clean diamond(001)-2×1, neutral Al atom on C's site, 1.01 nm² cell / RPBE//r2SCAN+rVV10 (remark: r2SCAN+rVV10 missed its lab check; a structure isn't fully relaxed; includes a rearrangement of the surface; its electronic state is in doubt; the dopant has lost some of that site's bonds) / segregation energy from the ninth atomic layer to the second atomic layer (negative if favourable): -4.61 eV